Simulation summary

Ba2PbF6 (#71), (100) facet, slab thickness = 8.6 Å by HSE => calculated smallest direct gap 6.326 eV
RbAg2Cl3 (#71) by r2SCAN+D3(BJ) => calculated smallest direct gap 2.735 eV
Ba2CdAsBi (Cmc21), (100) surface, 9.4 Å film by r²SCAN => calculated smallest direct gap 0.638 eV
ScI3 (#148) by r2SCAN+D3(BJ) => calculated smallest direct gap 2.571 eV